Computed values

Crystal & System & Method & Remark & Last normal stress before it first gives way [GPa] \\
\hline
interstitial O at the Σ5 (210)[001] symmetric tilt grain boundary in fcc Cu & one O atom per 0.14 nm² of boundary, pulled along its normal at 0 K with the lateral lattice held, 30-site bicrystal 3.6 Å across at its narrowest with boundaries 12 Å apart & RPBE & not checked against measurements & 0.6 \\